First-principles data

Q: What does optB88-vdW//rev-vdW-DF2 give for CH3OH* → CH3O* + H* on Rh(211) precovered with 1.7 hfac nm⁻² (1.78 nm² cell, hfac: hexafluoroacetylacetonate) (remark: the same calculation in rev-vdW-DF2 missed its lab check on clean surfaces' barriers; the layer has a lower arrangement that the search missed; the search may have missed a lower arrangement of the layer; the clean surface's cell may differ in width)?
A: The energy of the transition state less that on the clean surface, both relative to the gas is 0.05 eV.